DFT results

Ba4CoRe2O12 in R-3m by r2SCAN+U → V/N 13.8 Å^3/atom